Simulation summary

| Crystal | Space group | Case | Method | Remark | Result |
|---|---|---|---|---|---|
| OH-terminated amorphous Al<sub>2</sub>O<sub>3</sub> (7.2 OH nm⁻²) | - | MoO2Cl2 adsorbed on a full inhibitor layer of phenol (bound by phenol + OH* → C6H5O* + H2O; 3.6 per nm²), cell footprint 1.11 nm² | optB88-vdW//r2SCAN+rVV10 | not checked against measurements; one patch of a glass that a learned potential made; the slab has a lower form | adsorption energy for molecular (undissociated) adsorption, negative if favorable -0.69 eV |
| clean (100) surface of TiN | - | bis(ethylbenzene)molybdenum adsorbed on a full inhibitor layer of butanal (bound by butanal → C4H7O* + ½ H2; 5.6 per nm²), less one molecule per cell,, 1.78 nm² periodic slab, gas held at 10 Pa | transition-state theory on r2SCAN+rVV10 | not checked against measurements; with estimated vibrations | log10 of the fractional coverage of physisorbed or chemisorbed intact molecules in equilibrium with the gas at 250 °C, not counting reactions -6.5 |
| adsorbate-free Si(001)-(2×1) | - | reaction SiH3CH3(g) → SiH2CH3* + H* (dissociative adsorption; SiH2CH3 goes to the Si atom and H to the Ga atom) at the two atoms of one dimer (bare Si and bare Ga), cell cross-section 2.36 nm² parallel to the surface | transition-state theory on RPBE//r2SCAN+rVV10 | r2SCAN+rVV10 missed its lab check on barriers; a lower path may exist | common logarithm of the barrier-crossing frequency per free site, in s⁻¹, from the gas at 1 Torr and 400 °C -3.4; common logarithm of the barrier-crossing frequency per free site, in s⁻¹, from the gas at 1 Torr and 600 °C -2.0; common logarithm of the barrier-crossing frequency per free site, in s⁻¹, from the gas at 1 Torr and 800 °C -1.1; common logarithm of the barrier-crossing frequency per free site, in s⁻¹, from the gas at 1 Torr and 1000 °C -0.4 |
| dissociative electron attachment to gas-phase SiF(NH<sub>2</sub>)<sub>3</sub> forming NH<sub>2</sub>⁻ and SiF(NH<sub>2</sub>)<sub>2</sub> | - | - | B2GP-PLYP-D3(BJ)//ωB97X-D3(BJ) | not checked against measurements | thermodynamic energy threshold E<sub>thr</sub> at 0 K 4.19 eV |
| Mo substituting for Si at the coincidence interface of tetragonal MoSi2(110) with β-Si3N4(0001) | - | Γ = 1/0.53 nm⁻² (antisite atoms), 3:1 surface-cell registry, azimuthal rotation 29.9°, Si<sub>3</sub>N<sub>4</sub> strained 3.1% and 2.8% | r2SCAN meta-GGA | this method missed its lab check; an idealized interface, with no sites tried inside the Si3N4; the fracture surfaces are metastable; includes a transfer of charge that parted faces wouldn't have | Rice–Wang strengthening energy per antisite atom on the Si<sub>3</sub>N<sub>4</sub> fracture surface (positive if strengthening, negative if embrittling) 2.10 eV; ΔW<sub>sep</sub> per area (antisite on the Si<sub>3</sub>N<sub>4</sub> fracture surface) 0.63 J/m^2 |
| diamond cubic Si | Fd-3m, no. 227 | Zn–Fe defect pair (Zn<sub>Si</sub>–Fe<sub>i</sub>), μ<sub>tot</sub>(q = 0) = 4 μB, μ<sub>tot</sub>(q = -1) = 3 μB | HISS | from an extrapolated curve; such barriers missed their lab check, and real ones can be far lower | classical electron trapping barrier from configuration-coordinate potential energy curves, defect charge 0 before capture 0.35 eV |
| amorphous InGaZnO4 of low density (4.75 g/cm³) | - | Zn atom (bonded to 4 O; 3.92 Å from the defect) at an O vacancy (charge +2; the missing O was bonded to 1 In and 3 Zn; nearest metals In at 2.0 Å, Zn at 2.0 Å, Zn at 2.3 Å, Zn at 3.1 Å and Zn at 3.2 Å) | r2SCAN meta-GGA | not checked against measurements; a learned potential made the glass; without the cell's charged background, about 0.2 eV higher per unit of positive charge; with the core hole its sign may differ | ΔE<sub>B</sub>(Zn 1s, initial state) with respect to the pristine-film Zn average -0.13 eV; initial-state contribution to the Zn 1s binding energy shift, referenced to the same atom with no defect present 0.01 eV |
| OH-terminated α-cristobalite SiO<sub>2</sub>(101), 4.9 single SiOH/nm² | - | reaction O-SiMe3* + H → O-SiMe2(CH2)* + H2 (hydrogen abstraction by a radical; following O-H* + SiMe3(NMe2) → O-SiMe3* + HNMe2; the grafted Si is bonded to one O of the surface), cell cross-section 1.63 nm² parallel to the surface | ωB97M-V//r2SCAN+rVV10 | not checked against measurements | activation energy from the adsorbed state 0.46 eV; E<sub>TS</sub> relative to separated reactants 0.50 eV; reverse activation energy from the adsorbed products 0.57 eV; E<sub>a</sub>,overall incl. desorption (largest energy increase from any state to a later one) 0.50 eV |